Calculated properties

hexagonal PRuTi (P-62m, No. 189) by RPBE + Boltzmann transport (remark: the same calculation in r2SCAN missed its lab check; the phonons aren't converged; the lattice has imaginary phonons at 295 K in one or more functionals; the mean free path is too short for Boltzmann transport to be reliable) => a-axis phonon-limited resistivity at 295 K 795 μΩ·cm, electrical resistivity due to phonon scattering at 295 K, current along c 199 μΩ·cm, direction-averaged phonon-limited resistivity at 295 K 398 μΩ·cm
orthorhombic CaIn4Ni (Cmcm, No. 63) by PBEsol + Boltzmann transport (remark: the same calculation in r2SCAN missed its lab check) => a-axis phonon-limited resistivity at 295 K 9.25 μΩ·cm, phonon-limited electrical resistivity along b at 295 K 19.5 μΩ·cm, electrical resistivity due to phonon scattering at 295 K, current along c 14.2 μΩ·cm, direction-averaged phonon-limited resistivity at 295 K 13.1 μΩ·cm